compound  space group  system  theory  remark  result
Rh adatom on the Al-terminated (100) surface of CsCl-type RhAl  -  unreconstructed surface, lowest-energy termination  PBEsol  not checked against measurements; this ideal face wouldn't be stable in equilibrium  effective formation energy (against the bulk, stoichiometric crystal at 300 °C) -0.17 eV
TaSi₂ (tantalum disilicide)  P6₂22  Ta_Si–V_Si defect complex  r2SCAN  this method missed its lab check on diffusion in compounds  effective formation energy (stoichiometric crystal at 300 °C) 3.95 eV
the Al vacancy on Al-terminated A15 Mo3Al(110)  -  ideal cut, lowest-energy termination  RPBE  not checked against measurements; uses lower magnetic states in which it wasn't relaxed; this ideal face wouldn't be stable in equilibrium  effective formation energy (against the bulk, stoichiometric crystal at 300 °C) 1.24 eV
Al vacancy on Al-terminated fluorite AuAl2(111)  -  unreconstructed surface, lowest-energy termination  PBEsol  not checked against measurements; this ideal face wouldn't be stable in equilibrium  effective formation energy (against the bulk, stoichiometric crystal at 300 °C) 0.43 eV
RhSi (rhodium silicide)  Pnma  Rh self-interstitial (Rhᵢ)  PBEsol  not checked against measurements  effective formation energy (stoichiometric crystal at 300 °C) 3.10 eV
Al adatom on Li-terminated L12 Al3Li(100)  -  lowest-energy displacement pattern found for the top atoms in the termination's own unit cell  RPBE  not checked against measurements; its lowest form is Al on Li's site plus Li adatom; this form of the face wouldn't be stable in equilibrium  effective formation energy (against the bulk, stoichiometric crystal at 300 °C) 0.22 eV
Al vacancy on the La-terminated (331) surface of C15 Al₂La  -  unreconstructed surface, lowest-energy termination  r2SCAN  not checked against measurements; uses lower magnetic states in which it wasn't relaxed; this ideal face wouldn't be stable in equilibrium  effective formation energy (against the bulk, stoichiometric crystal at 300 °C) 0.56 eV
Si vacancy on Si-terminated W5Si3-type W5Si3(101)  -  lowest-energy displacement pattern found for the top atoms in the termination's own unit cell  RPBE  not checked against measurements; a lower form of the defect may exist; uses lower magnetic states in which it wasn't relaxed  effective formation energy (against the bulk, stoichiometric crystal at 300 °C) 0.51 eV